r2SCAN meta-GGA run on hexagonal Ta2BP [No. 194], neutral P self-interstitial (P_i), 32 atoms/cell finished: N(E) within ~0.4 eV of EF = 0.279 states/eV per atom
r2SCAN+SOC run on tetragonal BaCo6As4 [No. 139] finished: N(E) within ~0.4 eV of EF = 0.615 states/eV per atom
PBEsol+D3(BJ) run on Bi4SeS2 [R-3m], neutral Se vacancy, 28-atom cell finished: N(E) within ~0.4 eV of EF = 0.284 states/eV per atom
DFT (PBEsol) run on D03 Cu3Al, Al-site Au (AuAl), 1-in-8 replacement finished: N(E) within ~0.4 eV of EF = 0.270 states/eV per atom
DFT (PBEsol) run on tetragonal Be12W [No. 139] finished: N(E) within ~0.4 eV of EF = 0.147 states/eV per atom
DFT (PBEsol) run on cubic PtCu3 [No. 221], Pt-site Re (RePt), 1-in-8 replacement finished: N(E) within ~0.4 eV of EF = 0.556 states/eV per atom
r2SCAN+rVV10 run on rhombohedral Ta4Cr9 [No. 166], neutral vacancy on the Ta sublattice (VTa) (16-fold site), 52 atoms/cell finished: N(E) within ~0.4 eV of EF = 0.822 states/eV per atom
DFT (PBEsol) run on Mn2Ga [Fmmm] finished: N(E) within ~0.4 eV of EF = 0.934 states/eV per atom, degree of spin polarisation around EF = 21.92 %, max. atomic spin moment ms = 2.391 μB